DFT results

* hydrogen diffusion along the CSL heterointerface of Mo(110) and N-terminated TiN(111), matched at 14:13 surface cells, rotated by 0.8°, TiN strained by 0.2% and -2.7%: PBEsol (remark: the same calculation in r2SCAN missed its lab check; an idealized interface) energy of the substitutional H above the most stable state of H there 1.46 eV, energy of the interstitial H above the most stable state of H there 0.00 eV
* H diffusion along the coincidence interface of Cu(111) with C-terminated 3C-SiC(-1-1-1), matched at 13:9 surface cells, rotated by 13.9°, SiC strained by -1.4% and -1.4%: PBEsol (remark: the same calculation in r2SCAN missed its lab check; an idealized interface) energy of the substitutional H above the most stable state of H there 0.00 eV, energy of the interstitial H above the most stable state of H there 0.20 eV